Calculated properties

compound & method & remark & energy change on adsorbing an isolated atom on the surface (negative if bound) [eV] \\
\hline
Cu adatom (single) on Cu(100), top layer Cu_3Ge in composition & RPBE & the same calculation in r2SCAN+rVV10 missed its lab check on metal adatoms; the added element's arrangement is assumed & -2.324 \\
a single Al adatom on Ru(0001), with a full layer of H in fcc hollows & rev-vdW-DF2 & the same calculation in r2SCAN+rVV10 missed its lab check on metal adatoms & -2.782 \\